formula, space group, method, net magnetic moment [μB/atom]
Au3TaTe4, P-43m, PBEsol, 0.00
BaHF, F-43m, r2SCAN, 0.00